DFT results

Within DFT-PBEsol, the Co₅Ga₄Al(101) surface [P4/mmm, no. 123] (11.1-Å-thick slab) is found to have a work function of 4.23 eV.

Within DFT (LDA), the (010) surface of SrScCuTe3 [P21/m] (8.4 Å film) (remark: doubtful: it includes the strain energy of another functional's geometry) is found to have a surface energy of 0.62 J/m2.

SrLaF₅ [C2/c, no. 15] was studied in DFT (r2SCAN), where its formation energy equals -4.36 eV/atom.

Within hybrid DFT (HSE06), Pd₆ZnBi [P4/mmm, no. 123] is found to have a density of states within about 0.4 eV of the Fermi level of 0.513 states/eV per atom.

NiTeO₄ [Imma, no. 74] was studied in DFT (r2SCAN) (remark: not the ground state), where its theoretical band gap equals 1.16 eV.

Fe₂Ni₃ [C2/m, no. 12] was studied in DFT-PBEsol, where its longitudinal speed of sound in a polycrystal equals 6.185 km/s, its transverse speed of sound in a polycrystal equals 3.260 km/s and its elastic Debye temperature equals 492.1 K.

As on the Te site in Cd₂HgSeTe₂ [C2, no. 5] (1 in every 8 substituted) was studied in DFT (r2SCAN), where its substitution energy equals 1.30 eV.

Ag substituting for Pt (next to 3 Pt and 3 Te) in mitrofanovite Pt3Te4 [R-3m] (1 in 12) was studied in DFT (r2SCAN), where its density of states within about 0.4 eV of the Fermi level equals 0.318 states/eV per atom.

Within WC, the (11-20) surface of Sr2NiCu3Si2 [P3m1] (10.2 Å film) (remark: doubtful: it includes the strain energy of another functional's geometry) is found to have a surface energy of 1.39 J/m2.

A neutral B antisite on the P site (next to 2 B) in Ga₃BNP₃ [Amm2, no. 38] (relative to the pure elements, supercell of 32 atoms) was studied in r2SCAN+rVV10+SOC (remark: doubtful: it includes the strain energy of another functional's geometry), where its formation energy equals 3.40 eV.

LuSc₃CS₃ [Amm2, no. 38] was studied in PET-OMAD-S (machine-learned potential), where its transverse speed of sound in a polycrystal equals 3.611 km/s and its elastic Debye temperature equals 468.5 K.

Within MACE-MPA-0 (machine-learned potential), Sr₂ZnSb₂ [Ibam, no. 72] is found to have a formation energy of -0.84 eV/atom.

CaMnF₆ [P312, no. 149] was studied in BEEF-vdW, where its largest spin moment on one atom equals 2.740 μB.

Within DFT (r2SCAN), a neutral Sr vacancy in SrNiGe2 [R-3m] (32-atom cell) is found to have a mean outward shift of the defect site's first shell of neighbours of -0.062 Å and a largest shift of a host atom of 0.072 Å.

Ga on the Ge site in Y₂Rh₃Ge [R3̄m, no. 166] (1 in every 4 substituted) was studied in DFT (r2SCAN), where its lattice constant a equals 5.575 Å, its lattice constant c equals 11.82 Å, its mean distance from the doped site to its 6 nearest neighbours equals 2.555 Å and its change in volume per atom equals 0.127 %.

Within hybrid DFT (HSE06), the (010) surface of TiTa [Cmmm] (8.0 Å film) is found to have a theoretical band gap of 0.00 eV.

Al4Te3S3 [Cm] was studied in PET-OMat-S (machine-learned potential), where its volume equals 28.7 Å³/atom.

MnPdPt₄ [C2/m, no. 12] was studied in BLYP (remark: not the ground state; doubtful: it includes the strain energy of another functional's geometry), where its formation energy equals -0.15 eV/atom.

The (110) surface of Sr3NiAu [C2/m] (12.0 Å film) was studied in DFT-PBEsol, where its work function equals 2.63 eV.

Within r2SCAN+SOC, a neutral native P interstitial in Sr₄PtPd₅P₆ [Immm, no. 71] (32 atoms/cell) is found to have a density of states within about 0.4 eV of the Fermi level of 0.323 states/eV per atom.

Within rev-vdW-DF2, a 2D sheet of W₂S₃Te [P2/m, no. 10] (N = 3 layers) is found to have a theoretical band gap of 0.70 eV.

CaIrInGa₂Al [Pmma, no. 51] was studied in SevenNet-l3i5 (machine-learned potential), where its formation energy equals -0.50 eV/atom.

Fe₆Co₄PtNi [Amm2, no. 38] was studied in DFT-PBEsol, where its density of states within about 0.4 eV of the Fermi level equals 0.965 states/eV per atom, its spin polarisation near the Fermi level equals -56.80 % and its largest spin moment on one atom equals 2.733 μB.

MgNi4P2 [R-3m] was studied in SOGGA, where its density of states within about 0.2 eV of the Fermi level equals 0.561 states/eV per atom.